Simulation summary

bare (111) face of copper, HfCl4 adsorbed on a full inhibitor layer of iodoethane (bound by EtI → C2H5* + I*; 2.7 per nm²), less one molecule per cell,, 1.48 nm² surface unit cell / r2SCAN+rVV10 / shortest distance from the molecule's Cl to the surface's Cu 2.42 Å / shortest distance from the molecule's Hf to the surface's Cu 2.62 Å / height of the precursor's Hf above the undisturbed layer's top heavy atom -0.3 Å / net Bader charge of the adsorbed molecule -0.27 e